With r²SCANh, we obtain for CdSb2 (P4_12_12) a net magnetization of 0.00 μB/atom.